Simulation summary

ScHf5N6 [C2/m, No. 12], neutral Sc-on-Hf antisite (Sc_Hf) (site 2 of 3), supercell size: 36 atoms by r2SCAN => DOS near EF (about ±0.4 eV) 0.277 states/eV per atom
TaCoAl5 [P4/mmm, No. 123], Pd-for-Co substitution (Pd_Co), sublattice concentration 1/4 by r2SCAN => DOS near EF (about ±0.4 eV) 0.447 states/eV per atom
1T-NbSe2 by optB88-vdW => DOS near EF (about ±0.4 eV) 0.553 states/eV per atom
Zr3Ta2AlC2 [P3m1], neutral Zr vacancy (site 3 of 3), 32-atom cell by TM => DOS near EF (about ±0.4 eV) 0.616 states/eV per atom
Ca3ZnAl3Ge2 [P31m, No. 157] by LDA => DOS near EF (about ±0.4 eV) 0.324 states/eV per atom
Ti2MnSe3S3 [Cm, No. 8] by PBEsol => DOS near EF (about ±0.4 eV) 0.355 states/eV per atom, spin polarisation near the Fermi level -11.84 %, maximum local spin moment 2.762 μ_B
Ni9Si2Sb [P4/mmm, No. 123], Co-for-Ni substitution (Co_Ni) (site 2 of 4), doped with 11.1% cobalt by PBEsol => DOS near EF (about ±0.4 eV) 0.735 states/eV per atom
Ti3Cr3CN5 [P3m1, No. 156], neutral Cr vacancy (V_Cr) (site 1 of 3), supercell size: 48 atoms by PBEsol (remark: not the ground state; doubtful) => DOS near EF (about ±0.4 eV) 0.527 states/eV per atom, spin polarisation near the Fermi level 23.81 %, total magnetic moment per cell 14.67 μ_B, maximum local spin moment 2.111 μ_B
RhZnSn [F-43m, No. 216] by r2SCAN+SOC => DOS near EF (about ±0.4 eV) 0.442 states/eV per atom
Nb3Se4 [P63/m, No. 176], Te-for-Se substitution (Te_Se) (6-fold site), sublattice concentration 1/24 by r2SCAN => DOS near EF (about ±0.4 eV) 0.429 states/eV per atom
HfZr3N2 [Cmmm], Mo substituting for Hf, 1 in 4 by PBEsol => DOS near EF (about ±0.4 eV) 0.478 states/eV per atom
Ti2CN [P3m1, No. 156], Hf-for-Ti substitution (Hf_Ti) (site 6 of 6), sublattice concentration 1/24 by LDA => DOS near EF (about ±0.4 eV) 0.313 states/eV per atom
YNb2Fe2 [I4/mmm], neutral Fe vacancy, 25-atom cell by HISS => DOS near EF (about ±0.4 eV) 0.605 states/eV per atom, spin polarisation near the Fermi level -7.35 %, total magnetic moment per cell 9.187 μ_B, maximum local spin moment 3.279 μ_B
Zr2Cu2GeSiP2 [P-4m2] by LDA => DOS near EF (about ±0.4 eV) 0.176 states/eV per atom
Y2PtN2 [I4/mmm, No. 139], O-for-N substitution (O_N), sublattice concentration 1/10 by rMS-RPBEl => DOS near EF (about ±0.4 eV) 0.157 states/eV per atom
Ba3CaAu [Pm-3m, No. 221] by r2SCAN => DOS near EF (about ±0.4 eV) 1.298 states/eV per atom